Ta5Nb3 (P4/mmm), -0.75% biaxial strain in the (001) plane / r2SCAN (remark: doubtful) / strain energy per atom 1.921 meV/atom
MgSiO₃ (P2₁/c, monoclinic), +1% biaxial strain parallel to (100) / r2SCAN / strain energy per atom 1.198 meV/atom / half-trace of the in-plane stress tensor (compression negative) 1.775 GPa / hole conductivity effective mass (directional harmonic mean) 6.328 m₀
Li₅HF₄ (R3̄m, rhombohedral), +3% biaxial strain parallel to (0001) / PET-MAD-S 1.6+D3(BJ) (machine-learned potential) / strain energy per atom 6.875 meV/atom / half-trace of the in-plane stress tensor (compression negative) 4.465 GPa
Ru₂TaZr (P4/mmm, tetragonal), +2.4% [100] uniaxial strain / r2SCAN (remark: doubtful) / strain energy per atom 6.666 meV/atom